| formula | system | functional | remark | highest filled level relative to the wurtzite phase's (aligned at the anions) [eV] | lowest empty level relative to the wurtzite phase's (aligned at the anions) [eV] |
|---|---|---|---|---|---|
| rock salt Al0.75Sc0.25N with Be on 12.5% of the cation sites and compensating vacancies on 4.17% of the N sites | stress-free, one quasi-random Al30Sc12Be6N46 cell | HSE06 on r2SCAN+rVV10 geometries | not checked against measurements | 0.68 | 0.18 |